Simulation summary

[optB88-vdW//rev-vdW-DF2] reaction CoCp2* → Co(Cp)* + (Cp)* on Al/Co-terminated CoAl(110) (remark: the same calculation in rev-vdW-DF2 missed its lab check; the program warned about an electronic state; the saddle has no imaginary mode on a rigid slab; DFT didn't follow the whole path): energy barrier for the surface reaction from the adsorbed initial state = 0.90 eV
[r2SCAN on HSE06 geometries] alpha-Al2O3 in R-3c, Mg on Al's site next to a vacancy of Al, charge -1, spin 1/2, about C1 symmetry, nucleus: Al with 6 O at 1.76 to 2.08 Å, 1.92 Å from the atom with the most spin (remark: the ground state is unsure): ²⁷Al quadrupolar coupling constant = -4.15 MHz, spin density integrated over the atom's Voronoi cell = -0.006 electrons
[r2SCAN ΔSCF on HSE06 geometries] atomistic model 3 of SiO₂ on the (001) surface of silicon, Si atom (bonded to 4 Si at 2.36 to 2.43 Å; 0.5 Å into the Si from the interface) in a stack (remark: atoms' shifts narrowly missed their lab check; one small model of the interface; the frozen core made Si's shifts 12% too large in test molecules): Si 2p CLS vs. mean BE inside the Si = 0.09 eV
[LAK + Boltzmann transport with a constant mean free path] Ba-Pt-In compound BaPtIn₂ in Cmcm, no. 63, r2SCAN structure, axes a < c < b (remark: not checked against measurements): transverse orbital magnetoresistance Δρ/ρ at Bλ = 100 T nm (averaged over three axes) = 1.3 %, transverse orbital magnetoresistance Δρ/ρ at Bλ = 1000 T nm (averaged over three axes) = 35 %, longitudinal orbital MR (three-axis average, field × mean free path = 100 T nm) = 0.44 %, longitudinal orbital MR (three-axis average, field × mean free path = 1000 T nm) = 11 %
[CCSD(T)//ωB97X-D3(BJ)] gaseous FeMe2, name: dimethyliron (remark: not checked against measurements; spin-contaminated): adiabatic ionization potential = 7.93 eV, vertical electron affinity = 0.84 eV, adiabatic electron affinity (EA_a) = 0.90 eV, vertical detachment energy (VDE) of the anion = 0.85 eV
[LDA] Er-substituted anatase TiO₂ with 2 Er on the Ti sublattice and 1 vacancy on the O sublattice per 16 f.u., lowest arrangement found, stress-free, space group Pm, the ideal anatase cell's axes a ≤ b, single domain at 0 K and fixed strain (remark: the same calculation in r2SCAN+rVV10 missed its lab check; the anatase cell is probably only metastable; a very soft mode makes the permittivity uncertain along one axis; functionals disagree on whether it's polar; the cell is polar, so this may be a frozen ferroelectric's response): smallest principal component of the static permittivity tensor = 22.5, intermediate principal static dielectric constant = 52.3, largest principal component of the total (electronic + ionic) static dielectric tensor = 139
[scalar-relativistic r2SCAN] isolated neutral C–Cu atom pair, lowest electronic state found, positive if the Cu end is positive: dipole moment at a separation of 0.4 Å = -1.65 D, dipole moment at a separation of 0.45 Å = -1.10 D, dipole moment at a separation of 0.5 Å = 0.04 D, dipole moment at a separation of 0.6 Å = -0.21 D, dipole moment at a separation of 0.7 Å = -0.32 D, dipole moment at a separation of 0.8 Å = -0.17 D
[transition-state theory with Eckart tunneling on ωB97M-V//ωB97X-D3(BJ)] vapor-phase H₂ addition to MoOCl₄ producing MoH(OH)Cl₄ (remark: not checked against measurements; may be far slower at low pressure): base-10 logarithm of the high-pressure-limit probability of reaction per collision at 100 °C = -31.9, base-10 logarithm of the high-pressure-limit probability of reaction per collision at 200 °C = -26.4, base-10 logarithm of the high-pressure-limit probability of reaction per collision at 300 °C = -22.5, base-10 logarithm of the high-pressure-limit probability of reaction per collision at 400 °C = -19.7
[HSE06 on r2SCAN geometries] amorphous In-Ga-Zn oxide (In:Ga:Zn = 1:1:2), O atom (bonded to 2 In and 1 Zn; to 2 In and 2 Zn without the defect; 1.64 Å from the defect) at interstitial H (charge -1; as a hydroxyl; nearest metals In at 2.5 Å, In at 2.6 Å, Zn at 2.6 Å, Zn at 2.8 Å and In at 2.9 Å) (remark: such values missed their lab check; a learned potential made the glass; metals trap two of the electrons, and in HSE06 such forms are almost never as stable as charge +1): nuclear quadrupole coupling constant C_Q of ¹⁷O = -3.55 MHz
[PBEsol] Rh in Fm3̄m, no. 225, random distribution of interstitial oxygen, 12.0 per 100 lattice sites: typical O–O nearest-neighbor distance = 2.98 Å, typical interatomic distance from oxygen to the closest rhodium atom = 1.93 Å, typical Rh–Rh nearest-neighbor distance = 2.56 Å
[LAK on r2SCAN geometries] amorphous InGaZnO₄ (a-InGaZnO₄), O atom (bonded to 2 Ga and 1 Zn at 1.84 to 1.95 Å), defect-free, quenched sample 1 (remark: such values missed their lab check; a learned potential made the glass): nuclear quadrupole coupling constant C_Q of ¹⁷O = 4.81 MHz
[scalar-relativistic r2SCAN] isolated neutral Nb–Ba atom pair, lowest electronic state found, spin-unrestricted: ⟨S²⟩ at 1.4 Å = 3.76, ⟨S²⟩ at 1.5 Å = 3.76, ⟨S²⟩ at 1.6 Å = 3.76, ⟨S²⟩ at 1.8 Å = 3.77, ⟨S²⟩ at 2 Å = 0.77, ⟨S²⟩ at 2.2 Å = 8.85
[r2SCAN with semicore states] amorphous InGaZnO_x (In/Ga/Zn molar ratio 4/1/1), O atom (bonded to 3 In and 1 Zn at 2.05 to 2.19 Å), defect-free, quenched sample 3 (remark: such values missed their lab check; a learned potential made the glass): nuclear quadrupole coupling constant C_Q of ¹⁷O = -2.74 MHz
[r2SCAN + Boltzmann transport with a constant mean free path] yttrium aluminum carbide (Y₅Al₃C₄) in P4/mbm, no. 127, r2SCAN structure (remark: this method missed its lab check): apparent carrier conc. n_Hall at 295 K (from magnitude of avg. R_H) = 0.835 ×10²² cm⁻³, Hall-effect mobility at 295 K per nm of carrier mean free path = 2.34 cm²/Vs
[PBEsol ΔSCF on r2SCAN geometries] alpha-quartz SiO₂ in P3₂21, no. 154, aluminum-on-silicon substitution, charge -1, atom: O with 1 Si at 1.58 Å and 1 Al at 1.73 Å, 1.7 Å from the defect (remark: such values missed their lab check; r2SCAN's shift here is over 100% off that measured for like bonds): O 1s BE shift vs. pristine crystal = -2.27 eV
[HSE06] fluorine substituting for oxygen in amorphous indium gallium zinc oxide (In:Ga:Zn = 10:1:1), at an O site originally bonded to In at 2.01 Å, In at 2.12 Å, In at 2.14 Å (remark: a learned potential made the glass; not checked against measurements; one site in one model): transition level ε(+/−) measured down from the CBM = -0.84 eV